We ran DFT (r2SCAN) on a Zn atom (bonded to 4 O; 3.97 Å from the defect) at an O vacancy (charge 0; the missing O was bonded to 2 Ga and 1 Zn; nearest metals Ga at 1.5 Å, Ga at 1.6 Å, Zn at 1.9 Å, Zn at 3.1 Å and Ga at 3.7 Å) in low-density a-InGaZnO$_4$ (ρ = 5.24 g/cm³) (remark: such values missed their lab check; a learned potential made the glass) and found that its C_Q(⁶⁷Zn) is 15.4 MHz and its quadrupole asymmetry parameter η is 0.84.